{"compound": "low-cristobalite SiO2(101) carrying 4.9 single (Q³) SiOH groups per 100 Å²", "system": "reaction Al-O-H* + Sn(NMe2)4 → Al-O-Sn(NMe2)3* + HNMe2 (next cycle's ligand exchange; following O-H* + AlMe3 → O-AlMe2* + CH4 and then O-AlMe2* + H2O → O-AlMe(OH)* + CH4 and then O-AlMe(OH)* + H2O → O-Al(OH)2* + CH4; the grafted Al is bonded to one O and one OH of the surface), A_cell = 1.63 nm²", "method": "r2SCAN+rVV10", "remark": "the starting surface has a lower form", "top of the slab's occupied states referenced to vacuum before the step [eV]": -7.56, "slab LUMO energy relative to vacuum before the reaction step [eV]": -1.39, "outward dipole change Δμ per cell (TS − initial surface) [e Å]": 0.82}